hexagonal boron nitride, H interstitial | PBE0 | metastable (+/0) charge transition level above the VBM: 4.00 eV | metastable acceptor ionization energy (0/-): 2.85 eV